BaWO$_4$ (barium tungsten oxide) (space group I4$_1$/amd, #141) / HSE06 / calculated minimum vertical gap between the valence and conduction bands 6.19 eV / D$_{calc}$ 5.50 g/cc / formation energy with respect to competing phases 20 meV atom⁻¹; vs experimental value: BaWO4 (tetragonal, I41/a): density 6.35 g/cm³
CsMnFeF$_6$ (cesium manganese iron fluoride) (space group Imma, #74) / r2SCAN+U / ΔE$_f$ -2.9 eV/atom
Be2NiN2 (space group P-3m1) / PBE / bulk modulus 206 GPa
Ni3TeO6 (space group P1) / r2SCAN+U / D$_{calc}$ 6.25 g/cc / formation energy with respect to competing phases 31 meV atom⁻¹